DFT results

1. C₁₅H₁₅ClN₄O₄ (P1̄, #2): r2SCAN+rVV10 mean atomic volume 9.5 Å³/atom
2. PtFe₃Ti₄ (P4/mmm, #123): DFT (r2SCAN) mean atomic volume 14.1 Å³/atom
3. NiNbS₂ (P2₁/c, #14): r2SCAN+rVV10 mean atomic volume 17.4 Å³/atom
4. TiCdNa₂F₈ (Cmmm, #65): DFT (r2SCAN) mean atomic volume 14.0 Å³/atom